Calculated properties

Y3BeCrS7 (P63) / HSE06 / theoretical lowest direct bandgap 2.13 eV
NaLi2GaSb2 (Pmc21) / HSE06 / theoretical lowest direct bandgap 0.38 eV / theoretical band gap with SOC 0.18 eV / theoretical minimum direct band gap with spin-orbit coupling 0.18 eV
Mg2InNpO6 (R3) / HSE06 / theoretical lowest direct bandgap 3.11 eV
C6H6NO8PrS (P-1) / HSE06 (remark: 4f levels left out) / theoretical lowest direct bandgap 4.13 eV
Rb2CaBrCl3 (Immm) / HSE06 / theoretical lowest direct bandgap 6.13 eV / theoretical band gap with SOC 5.96 eV
Pb2AcInTe4 (I-4m2) / HSE06 / theoretical lowest direct bandgap 0.15 eV / theoretical band gap with SOC 0.00 eV
SrPdTeO6 (P312) / HSE06 / theoretical lowest direct bandgap 3.46 eV / theoretical band gap with SOC 3.38 eV / theoretical minimum direct band gap with spin-orbit coupling 3.41 eV
C16H16O6 (P-1) / HSE06 / theoretical lowest direct bandgap 3.97 eV / theoretical band gap with SOC 3.81 eV
La4Mn5Si4O22 (C2/m) / HSE06 / theoretical lowest direct bandgap 2.48 eV
NaLiSeO4 (I-4) / HSE06 / theoretical lowest direct bandgap 6.43 eV / theoretical band gap with SOC 6.17 eV
yttrium francisite (YCu3O2(SeO3)2Cl) / r2SCAN / theoretical lowest direct bandgap 1.25 eV
Ag2GaBS4 (I-4) / GW (G₀W₀@r2SCAN) / theoretical lowest direct bandgap 3.01 eV / Z factor at the valence band edge 0.77 / spectral weight of the quasiparticle peak at the CBM 0.80 / theoretical band gap with SOC 2.87 eV / theoretical minimum direct band gap with spin-orbit coupling 3.01 eV
CaFeV(P2O7)2 (P1) / HSE06 / theoretical lowest direct bandgap 2.37 eV
RbLiSO4 (lithium rubidium sulphate) (P21/c) / HSE06 / theoretical lowest direct bandgap 7.23 eV / theoretical band gap with SOC 7.22 eV
CsLiFeCl4 (P-1) / HSE06 / theoretical lowest direct bandgap 3.94 eV
Y3AgGeS7 (P63) / HSE06 / theoretical lowest direct bandgap 2.94 eV / theoretical band gap with SOC 2.94 eV
K3FeO2 (P41212) / HSE06 / theoretical lowest direct bandgap 2.63 eV
KUO2S (P4mm) / HSE06 / theoretical lowest direct bandgap 3.05 eV
(NO2)TaF6 (Cmmm) / r2SCAN+rVV10 / theoretical lowest direct bandgap 4.40 eV / theoretical band gap with SOC 4.33 eV
Cs2Ag2SnTe4 (Fmm2) / HSE06 / theoretical lowest direct bandgap 1.25 eV / theoretical band gap with SOC 1.12 eV / theoretical minimum direct band gap with spin-orbit coupling 1.26 eV
LiVO(PO4)·2H2O (Cmce) / HSE06 / theoretical lowest direct bandgap 4.11 eV
Rb2MoO3(SeO3) (Pnma) / r2SCAN / theoretical lowest direct bandgap 3.52 eV
Na3Sm2YS6 (C2/m) / HSE06 (remark: 4f levels left out) / theoretical lowest direct bandgap 3.49 eV
CsGa3(SeO3)2F6 (P63mc) / HSE06 / theoretical lowest direct bandgap 7.02 eV / theoretical band gap with SOC 6.95 eV